DFT results

PET-OMat-S (machine-learned potential) run on Al2Ni3In (R-3m) finished: volume per atom = 14 Å^3/atom